DFT results

crystal, symmetry, case, functional, remark, energy of substitution [eV]
Sb4Te3, C2/m, "Mn substituting for Sb (site 4 of 4), 1 in 24", LDA, doubtful: it includes the strain energy of another functional's geometry, 0.91